Simulation summary

Calculations on substitutional Bi solute on the Co site at the core of a basal-slip ⟨a⟩ edge dislocation in cobalt (Co) in P63/mmc, #194 (1/3⟨11-20⟩(0001) slip system, line direction ξ = ⟨1-100⟩, 1 defect per 8.7 Å of line length) with RPBE yield a distance from Bi to its nearest atom (in the bulk) of 2.64 Å, a Löwdin charge of Bi (in the bulk) of -0.36 e and a Hirshfeld moment of Bi (in the bulk) of 0.08 μB. With r²SCAN, we obtain for a complex of hydrogen at an interstitial site and a vacancy on the sulfur sublattice (H_i–V_S) in zinc-blende ZnS in F-43m, #216 (charge -1, C2v symmetry, atom: the defect's H, with 2 Zn as neighbours) (remark: the cell may be too small) a bond angle Zn-H-Zn of 166 degrees. With transition-state theory on r2SCAN+rVV10, we obtain for one HCl molecule in normal-density SiO2 continuous random network generated by bond switching (at one cell's bottleneck, in a ring of 7 Si and 7 O atoms, centred 2.36 Å from the nearest atom of the undisturbed glass, closest contact H to O 1.47 Å) (remark: not checked against measurements; the glass is a bond-switching model; uncertain by an order of magnitude or more; a real film may be far more permeable) a log10 of the permeability in mol/(m s Pa) (that cell's, dilute gas, 200 °C) of -26.6, a log10 of the permeability in mol/(m s Pa) (that cell's, dilute gas, 400 °C) of -23.3 and a log10 of the permeability in mol/(m s Pa) (that cell's, dilute gas, 900 °C) of -19.9. Calculations on ZnO in P63mc (wurtzite structure, in uniaxial strain normal to (11-20), lateral lattice held) with r²SCAN (remark: past the first instability in r2SCAN) yield a distance between the Zn-O neighbours that the load stretches most (at 21% tensile strain) of 2.226 Å, a distance between the Zn-O neighbours that the load stretches most (at 24% tensile strain) of 2.281 Å and a distance between the Zn-O neighbours that the load stretches most (at 27% tensile strain) of 2.341 Å. Calculations on SiI3(a) → SiI2(a) + I(a) on CoSi2(110)-Co/Si with harmonic transition-state theory on RPBE//rev-vdW-DF2 (remark: no saddle, as the path falls straight to the products) yield a log10 of the forward rate constant in s⁻¹ (200 °C) of 10.3, a log10 of the forward rate constant in s⁻¹ (300 °C) of 10.7 and a log10 of the forward rate constant in s⁻¹ (400 °C) of 10.9. With ωB97X-D3(BJ), we obtain for the transition state of the gas-phase reaction MoCp2 + Si(OH)(CH3)(OSiH3)2 → MoH(OSi(CH3)(OSiH3)2)Cp2 (triplet path; second reactant: a molecular model of a silanol beside a methyl; surface modeled: a low-k organosilicate) a magnitude of the imaginary frequency of 738 cm-1, a total Hirshfeld charge on the first reactant's atoms of 0.55 e and a net spin population on the first reactant's atoms of 1.86. Calculations on dissolved Be in Ni2Si in Pnma (rich limits set by the pure elements or spontaneous vacancies, ignoring other compounds) with PBEsol on r2SCAN geometries (remark: not checked against measurements) yield an equilibrium activation energy of diffusion as an interstitial, from its most stable site (Ni-rich) of 4.14 eV and an equilibrium activation energy of diffusion as an interstitial, from its most stable site (Si-rich) of 2.98 eV. Calculations on monoclinic HfO2, space group P21/c, with Ga on 9.38% and V on 9.38% of cation sites (zero stress, one Hf26Ga3V3O64 special quasirandom structure (SQS)) with DFT-LDA (remark: not checked against measurements) yield a mean optical permittivity of 5.36. Calculations on Al at the Cu(111)/α-Al2O3(0001) coincidence interface with O-terminated α-Al2O3 (one impurity atom per 0.72 nm², near-coincidence match of 13:4 surface cells, in-plane rotation 13.9°, misfit accommodated by straining Al2O3 -4.2% and -4.2%) with GGA-PBEsol (remark: not checked against measurements; an idealized interface, with no sites tried inside the Al2O3; a lower, rearranged form isn't counted; it has slipped into the other material's first layer) yield a segregation energy from a substitutional site in bulk Cu (negative if bound) (most stable site) of -4.54 eV. Calculations on a cobalt dopant on an aluminum site (Co_Al) in aluminum nitride (AlN) (defect conc. 1E20/cm3, q = +1, 5 unpaired e⁻, directional avg., excl. free-carrier scattering) with r2SCAN + T-matrix and Boltzmann transport (remark: this method missed its lab check on dopants that give free carriers; the defect's scattering is probably a little low; leaves out scattering by the defect's spin or reorientation) yield a lattice thermal conductivity at 300 K (free paths limited by boundaries to 20 nm) of 29.1 W/(m K), a lattice thermal conductivity at 300 K (free paths limited by boundaries to 100 nm) of 61.9 W/(m K) and a lattice thermal conductivity at 300 K (free paths limited by boundaries to 1000 nm) of 113 W/(m K). Calculations on Ge-doped AlAs (F-43m, 6.8×10²⁰ cm⁻³, 3.12% of As sites substituted) (periodic dopants in charge state q = 0, undoped lattice parameters from r2SCAN, w/o SOC) with TASK on r2SCAN geometries (remark: not checked against measurements) yield a number of free holes per dopant of 1. Calculations on a complex of a silicon dopant on a hafnium site and a lanthanum dopant on a hafnium site (Si_Hf–La_Hf) in HZO (HfZrO4) in Pc, #7 (polar orthorhombic phase, Hf and Zr in alternate (001) planes, charge 0, spin 1/2, about C1 symmetry, nucleus: La with 8 O at 2.32 to 2.91 Å, part of the defect, 4.56 Å from the atom with the most spin) with HSE (remark: a lower, rearranged state exists) yield a net spin on the atom (in its Voronoi cell) of 0.006 electrons, a net s spin on the atom (in its PAW sphere) of 0.001 electrons, a net p spin on the atom (in its PAW sphere) of 0.003 electrons, a net d spin on the atom (in its PAW sphere) of 0.001 electrons and a net f spin on the atom (in its PAW sphere) of 0.001 electrons. Calculations on an O atom (bonded to 2 Ga and 1 Zn; 3.22 Å from the defect) at interstitial H (charge -1; as a hydroxyl; nearest metals Ga at 2.4 Å, Zn at 2.5 Å, Zn at 3.1 Å, Ga at 3.1 Å and Zn at 3.2 Å) in amorphous gallium-zinc oxide (2:1 Ga:Zn) with LAK on r2SCAN geometries (remark: such values missed their lab check; a learned potential made the glass; it may ionize in a larger cell; metals trap two of the electrons) yield a quadrupole coupling C_Q of ¹⁷O of 4.28 MHz. With r2SCAN on HSE06 geometries, we obtain for N on O's site next to N on O's site in anatase TiO2 in I41/amd (charge +1, spin 1/2, about Cs symmetry, nucleus: O with 3 Ti at 1.84 to 1.95 Å, 2.63 Å from the atom with the most spin) (remark: this charge is never the stable one) a quadrupole coupling eQVzz/h of ¹⁷O of -0.83 MHz and a net spin on the atom (in its Voronoi cell) of 0.007 electrons. With binary-encounter-Bethe (BEB) theory on G0W0 levels//ωB97X-D3(BJ), we obtain for gaseous BCl(NH2)2 (name: diaminochloroborane) (remark: not checked against measurements) an electron energy at the peak of the ionization cross section of 74 eV. With r²SCAN, we obtain for a Zn atom (bonded to 4 O; 2.37 Å from the defect) at interstitial H (charge -1; as a hydroxyl; nearest metals Ga at 2.3 Å, Zn at 2.4 Å, Zn at 2.5 Å, Zn at 2.6 Å and In at 2.6 Å) in amorphous InGaZnO4 quenched at 3 K/ps (remark: such values missed their lab check; a learned potential made the glass; it may ionize in a larger cell; metals trap two of the electrons, and in HSE06 such forms are almost never as stable as charge +1) a quadrupole coupling C_Q of ⁶⁷Zn of -11.3 MHz and a field-gradient asymmetry η of 0.64. With GGA-PBEsol, we obtain for In-doped layered hexagonal GaN (8.33% of cation sites, layers held flat) (on a wurtzite-phase (0001) template at +2% epitaxial strain, single quasirandom Ga44In4N48 supercell) (remark: not checked against measurements) a lattice constant a of 3.276 Å and a lattice constant c of 4.924 Å. Calculations on InGaZnO4 (R3m) with Y on 6.25% of the Zn sites (7.7×10²⁰ cm⁻³) (crystal with Ga and Zn in separate layers, periodic array of neutral dopants, at the undoped r2SCAN lattice, no spin-orbit coupling) with LAK on r2SCAN geometries (remark: the same calculation in HSE06 missed its lab check) yield a Fermi level above the valence band edge of 3.024 eV, a rise of the absorption edge of 1.054 eV, an optical effective mass of the electrons of 0.398 m_e and a unscreened plasma energy of 1.63 eV. Calculations on an O atom (bonded to 2 In and 1 Ga; 3.65 Å from the defect) at interstitial H (charge +1; as a hydroxyl; nearest metals Ga at 2.3 Å, Ga at 2.4 Å, Ga at 2.7 Å, Ga at 2.8 Å and In at 2.9 Å) in amorphous In-Ga oxide (In:Ga = 1:1) with HSE06 on r2SCAN geometries (remark: such values missed their lab check; a learned potential made the glass) yield a quadrupole coupling C_Q of ¹⁷O of 3.98 MHz. Calculations on a complex of a titanium dopant on a zirconium site and a hafnium dopant on a zirconium site (Ti_Zr–Hf_Zr) in monoclinic zirconia (charge -2, spin 1, about C1 symmetry, nucleus: O with 3 Zr at 2.11 to 2.20 Å and 1 Ti at 2.26 Å, 2.26 Å from the atom with the most spin) with r2SCAN on HSE06 geometries (remark: in a test radical the isotropic part was over 25% off the all-electron value) yield an isotropic ¹⁷O hyperfine coupling a of 0.10 MHz and an axial ¹⁷O hyperfine coupling b (A∥ = a + 2b) of -1.02 MHz. Calculations on a complex of a gallium dopant on a silicon site and a gallium dopant on a silicon site (Ga_Si–Ga_Si) in 4H-silicon carbide (4H, charge -1, S = 1/2, two hexagonal Si sites, approx. Cs symmetry) with DD-PBE0 on HSE06 geometries yield a net spin on all the C atoms of 0.90 electrons, a net spin on all the Ga atoms of 0.06 electrons and a net spin on all the Si atoms of 0.04 electrons. With r²SCAN, we obtain for an O atom (bonded to 1 In and 2 Ga; 3.79 Å from the defect) at an O vacancy (charge +2; the missing O was bonded to 2 Ga and 1 Zn; nearest metals Ga at 1.9 Å, Zn at 2.6 Å, Ga at 2.6 Å, Ga at 3.3 Å and Zn at 3.4 Å) in amorphous InGaZnO_x (In/Ga/Zn molar ratio 1/3/2) (remark: not checked against measurements; a learned potential made the glass; without the cell's charged background, about 0.2 eV higher per unit of positive charge; with the core hole its sign may differ) an initial-state O 1s binding-energy shift (relative to its element's mean in the defect-free film) of 0.10 eV and an initial-state O 1s binding-energy shift (relative to the same atom without the defect) of 0.13 eV. Calculations on an O atom (bonded to 2 In and 1 Ga at 1.87 to 2.12 Å) in amorphous In-Ga-Zn oxide (In:Ga:Zn = 2:1:3) (defect-free, quenched sample 4) with r²SCAN (remark: such values missed their lab check; a learned potential made the glass; the sign means little, as η is near 1) yield a quadrupole coupling C_Q of ¹⁷O of 5.19 MHz and a field-gradient asymmetry η of 0.91. With r2SCAN+rVV10, we obtain for an Al atom (bonded to 3 C, and to O of the surface) of intact adsorbed AlMe3 on β-Si3N4(0001) (6.0 OH/nm², 6.0 NH/nm²) (coverage 0.67 × 10¹⁴ cm⁻²) (remark: the surface is metastable, as it has a lower form) a shortest bond length Al-C of 1.96 Å, a longest bond length Al-C of 1.98 Å, a bond length Al-O (to the surface) of 1.96 Å and a height above the adsorbate-free surface's top heavy atom of 1.9 Å. With RPBE ΔSCF on r2SCAN+rVV10 geometries, we obtain for a surface Al atom (bonded to 9 Al, and to Co of the adsorbate; 0.1 Å above the adsorbate-free surface's top heavy atom) beside the adsorbed product of the step Co(C5H5)(CO)* → Co(C5H5)* + CO* (earlier: CoCp(CO)2 dissociates at its bond to CO) on bare Al(111) (coverage 0.91 per nm²) (remark: its lab check passed, but had no case like this; the product may have lower forms) a core-level Al 2p3/2 binding energy (from the Fermi level, calibrated to one measured line) of 72.79 eV and a core-level Al 2p3/2 binding-energy shift (relative to the substrate's own line) of 0.15 eV. With r²SCAN, we obtain for Ag migration by the vacancy mechanism in Ru2Al3 in I4/mmm (on Al's site, paired with a vacancy of Al) a Bader charge of Ag (at the transition state) of -0.98 e, a magnetic moment of Ag (at the transition state) of 0 μB, a relaxation volume (at the transition state) of -2.3 Å³, a shortest Ag-Al distance (at the transition state) of 2.50 Å and a shortest Ag-Ru distance (at the transition state) of 2.67 Å. With r²SCAN, we obtain for vacancy-mediated migration of yttrium in tantalum diboride (TaB2) in P6/mmm, #191 (Ta-site substitutional–vacancy pair, vacancy also on the Ta site) a Bader charge of Y (in the lowest state) of 1.50 e, a magnetic moment of Y (in the lowest state) of 0 μB, a relaxation volume (in the lowest state) of 1.9 Å³, a shortest Y-B distance (in the lowest state) of 2.48 Å and a shortest Y-Ta distance (in the lowest state) of 3.11 Å. Calculations on the reaction Al* + 3 F* + Hacnac(g) → AlF2(acnac)(g) + HF(g) (acnac = 4-iminopent-2-en-2-olate) at the added Al atom (originally bonded to 5 F) on α-AlF3(01-12) with an added AlF3 monomer (1.92 nm² supercell) with rev-vdW-DF2//r2SCAN+rVV10 (remark: r2SCAN+rVV10 missed its lab check on which materials etch) yield an overall reaction energy per atom removed of 1.91 eV. Calculations on the gas-phase dissociative ionization e⁻ + Pt(CO)2(NMe3) → Pt(CO)2 + NMe3⁺ + 2 e⁻ with ωB97M-V//ωB97X-D3(BJ) (remark: not checked against measurements) yield a thermochemical threshold energy at 0 K of 8.34 eV. Calculations on the ligand transfer F* + GaCl3 → Cl* + GaFCl2, which hands Cl to a top Al atom (originally bonded to 2 O and 2 F) on F-terminated α-Al2O3(0001) (10.2 F/nm²) (1.37 nm² supercell) with r2SCAN+rVV10 (remark: not checked against measurements; the starting site has a lower form) yield an energy of the most strongly bound state found (relative to the separated reactants) of -1.28 eV and a reaction energy (from the most strongly bound state found to the separated products) of 1.83 eV. With HSE06 on r2SCAN geometries, we obtain for cleavage along the (111) plane of cadmium selenide (CdSe) in F-43m, #216 (cleaved along a stepped path, lateral cell parameters 8.67 Å, 8.67 Å and 60°) (remark: not checked against measurements; may depend on the slab's thickness) a relaxed work of separation (both faces together, for the lowest structure found in r2SCAN) of 0.891 J/m². With r²SCAN, we obtain for a V_O–H complex near the m-HfO2(001)/a-SiO2 interface (interface 2, 0.5 Å deep in the monoclinic HfO2) (remark: one site in one model; includes a wider rearrangement of the stack; the passivant doesn't stay bonded at the defect; its depth differs with its charge; not checked against measurements) a binding energy (positive if bound) relative to interstitial H 3.2 Å into the amorphous SiO2 (Fermi level at the VBM of monoclinic HfO2) of -0.56 eV.